Calculations on TiZr5C3 [R3] with r²SCAN yield a density of 5.932 g cm⁻³, an average nearest-neighbor distance ⟨d_NN⟩ of 2.229 Å, an a-axis length of 5.694 Å, a c lattice constant of 16.15 Å and an average nearest-neighbor distance at the 3-coordinate Zr site of 2.295 Å.

With GGA-PBEsol, we obtain for La2MgScNi4Ga4 [C2/m] a density of 6.724 g cm⁻³, an average nearest-neighbor distance ⟨d_NN⟩ of 2.604 Å, an a-axis length of 15.57 Å, a b-axis lattice constant of 4.226 Å, a c lattice constant of 7.316 Å and a conventional unit cell angle β of 118.0 degrees.

Calculations on RuPdAs [P4/nmm] with r²SCAN yield a density of 9.938 g cm⁻³, an average nearest-neighbor distance ⟨d_NN⟩ of 2.410 Å, an a-axis length of 3.945 Å, a c lattice constant of 6.065 Å and an average nearest-neighbor distance at the 12-coordinate Ru site of 2.736 Å.

With r²SCAN, we obtain for YPd2As2 [P-3m1] a density of 7.646 g cm⁻³, an average nearest-neighbor distance ⟨d_NN⟩ of 2.577 Å, an a-axis length of 4.171 Å, a c lattice constant of 6.510 Å and an average nearest-neighbor distance at the 4-coordinate Pd site of 2.504 Å.

Calculations on CoNiGaHg [Pmmm] with r²SCAN yield a density of 11.97 g cm⁻³, an average nearest-neighbor distance ⟨d_NN⟩ of 2.594 Å, an average distance between Ga and its 8 nearest neighbours of 2.611 Å and an average distance between Hg and its 8 nearest neighbours of 2.611 Å.

Calculations on GaAlB2As4 [Cm] with r²SCAN yield a density of 4.843 g cm⁻³, an average nearest-neighbor distance ⟨d_NN⟩ of 2.178 Å, an a-axis length of 12.15 Å, a b-axis lattice constant of 3.666 Å, a c lattice constant of 6.518 Å and a conventional unit cell angle β of 99.17 degrees.

Calculations on K2H6SiO6 [R-3] with r²SCAN yield a density of 2.474 g cm⁻³, an average nearest-neighbor distance ⟨d_NN⟩ of 1.242 Å, an a-axis length of 6.311 Å, a c lattice constant of 12.16 Å and an average nearest-neighbor distance at the 6-coordinate Si site of 1.805 Å.

With r²SCAN, we obtain for Ga7P2N4Sb [R3m] a density of 5.320 g cm⁻³, an average nearest-neighbor distance ⟨d_NN⟩ of 2.083 Å, an a-axis length of 3.349 Å, a c lattice constant of 70.16 Å and an average nearest-neighbor distance at the 4-coordinate N site of 2.010 Å.

With r²SCAN, we obtain for Ta2V2WRu [P4mm] a density of 13.59 g cm⁻³, an average nearest-neighbor distance ⟨d_NN⟩ of 2.674 Å, an average distance between Ta and its 14 nearest neighbours of 2.895 Å and an average distance between V and its 14 nearest neighbours of 2.879 Å.

With r²SCAN, we obtain for Zn3SSe2 [P3m1] a density of 4.930 g cm⁻³, an average nearest-neighbor distance ⟨d_NN⟩ of 2.397 Å, an a-axis length of 3.936 Å, a c lattice constant of 19.39 Å and an average nearest-neighbor distance at the 4-coordinate Zn site of 2.415 Å.

With r²SCAN, we obtain for SnHg4Se4Te [I-4m2] a density of 7.004 g cm⁻³, an average nearest-neighbor distance ⟨d_NN⟩ of 2.728 Å, an a-axis length of 4.491 Å, a c lattice constant of 32.08 Å and an average nearest-neighbor distance at the 4-coordinate Sn site of 2.902 Å.

With r²SCAN, we obtain for SrPdF6 [Fm-3m] (under biaxial strain of +2% in the (001) plane) a density of 3.097 g cm⁻³, an average nearest-neighbor distance ⟨d_NN⟩ of 1.974 Å, a shortest F–X distance (X in the first shell) of 1.909 Å, a longest center-to-vertex distance in the F coordination polyhedron of 1.921 Å and an out-of-plane strain ε_⊥ for the (001) orientation of -0.308 %.